Computed values

Calculations on an O atom (neighbours Ga at 1.85 Å (which has 5 O), Ga at 1.87 Å (5 O), Ga at 1.88 Å (3 O); 5.05 Å from the defect) at an O vacancy holding one H (charge 0; as H on metal; the missing O was bonded to 3 Ga; nearest metals Ga at 2.1 Å, Ga at 2.3 Å, Ga at 2.5 Å, Ga at 3.2 Å and In at 3.4 Å) in amorphous ternary oxide containing indium and gallium in a mole ratio of 1 to 5 with LAK on r2SCAN geometries (remark: a learned potential made the glass; this form is never the stable one in HSE06) yield a net s spin on the atom (in its PAW sphere) of 0.003 electrons and a net p spin on the atom (in its PAW sphere) of 0.052 electrons.
With r2SCAN+rVV10 on r2SCAN geometries, we obtain for the recoil ejection of Ag from the surface of bare Ag(100) (kick along the outward normal to the Ag atom, which has 8 Ag-Ag bonds to the surface and is outermost, 1.33 nm² cell at 0 K) (remark: the same calculation in r2SCAN missed its lab check on differences between elements' cohesive energies) a frozen-atom removal energy (to take neutral Ag far away with every atom frozen) of 3.71 eV.
Calculations on the band of the Ge-H stretch of GeH bonded to three Si (2 modes per cell) at the reacting site before the step H* + H* → H2(g) (at two top atoms that face each other across a trough (Ge-H and Ge-H)) on H-covered Si(110) (1.3 nm² cell) with r2SCAN+rVV10 yield a harmonic wavenumber of the band's lowest mode of 2060 cm-1, a harmonic wavenumber of the band's highest mode of 2068 cm-1, a harmonic wavenumber (as seen by a field normal to the surface) of 2068 cm-1 and a harmonic wavenumber (as seen by a field parallel to the surface) of 2060 cm-1.
Calculations on the recoil ejection of HfF3 from the surface of rearranged form of fluorinated monoclinic HfO2(-111), with F, then modified (O replaced by 2 F: 0.8 per nm²) (kick along the outward normal to the group HfF3 as a whole, which has 3 Hf-F bonds to the surface and whose Hf lies 1.07 Å below the highest atom, 1.31 nm² cell at 0 K, one trajectory after a recoil of 9.752 eV) with r2SCAN molecular dynamics (remark: may be off, as the trajectory didn't conserve energy well) yield a magnetic moment within the HfF3's atomic spheres (at 20.04 fs) of 0.00 μB, a magnetic moment within the HfF3's atomic spheres (at 38.04 fs) of 0.00 μB, a magnetic moment within the HfF3's atomic spheres (at 62.04 fs) of 0.00 μB, a magnetic moment within the HfF3's atomic spheres (at 86.04 fs) of 0.00 μB, a magnetic moment within the HfF3's atomic spheres (at 110.04 fs) of 0.00 μB and a magnetic moment within the HfF3's atomic spheres (at 137.04 fs) of 0.00 μB.
With RPBE//rev-vdW-DF2, we obtain for the reaction RhH(CO)4* → Rh(CO)4* + H* on Rh(111) precovered with 6.0 CO per nm² (1.01 nm² cell) (remark: a ligand is bound by another atom than usual; an adsorbed state may be short-lived; it may split as it lands; the layer rearranges into a higher form than its reference, and a lower one may exist) an activation barrier from the adsorbed reactant of 0.24 eV.
Calculations on InSb (F-43m) at a substitutional Zn doping level of 9.0×10²⁰ cm⁻³ (In-site dopant fraction x = 6.25%) (ordered neutral dopants, r2SCAN+rVV10 lattice parameters of the pristine host, spin-orbit coupling neglected) with HSE06 on r2SCAN geometries (remark: not checked against measurements) yield a dopant scattering potential for holes (rms matrix element times cell volume, between states 0.68 Å⁻¹ apart and 0.27 eV from the band edge) of 37 eV Å³.
With LAK on r2SCAN geometries, we obtain for an O atom (of a hydroxyl; neighbours Zn at 2.18 Å (which has 5 O), In at 2.27 Å (6 O), In at 2.37 Å (6 O); H at 0.970 Å; 0.97 Å from the defect) at interstitial H (charge -1; as a hydroxyl; nearest metals In at 2.4 Å, Zn at 2.5 Å, In at 2.7 Å, In at 2.9 Å and In at 2.9 Å) in amorphous In-Zn oxide (In:Zn = 5:1) (remark: such values missed their lab check; a learned potential made the glass; it may ionize in a larger cell; metals trap two of the electrons, and in HSE06 such forms are almost never as stable as charge +1) a quadrupole coupling C_Q of ¹⁷O of -6.64 MHz and a field-gradient asymmetry η of 0.36.
Calculations on the band of the symmetric Mo-C stretch of CH bonded to two C and two Mo (mixed with the skeletal bend at CH bonded to two C and two Mo; Mo-C stretch of CH bonded to two C and Mo; one mode per cell) at the reacting site before the step C5H5* + H* → CpH (earlier: CpH dissociates at a bond to H) on bare molybdenum (110) substrate (1.1 nm² surface cell) with r2SCAN+rVV10 (remark: such values missed their lab check in r2SCAN+rVV10) yield a harmonic wavenumber of 359 cm-1 and a harmonic wavenumber with D in place of H of 350 cm-1.